With r²SCAN+rVV10 with HSE06 band edges, we obtain for P42/mnm GeO2(110) on P42/mnm MgH2(110), fit 2 a valence band step from MgH₂ to GeO₂ of -0.157 eV and a conduction band step from MgH₂ to GeO₂ of -1.29 eV.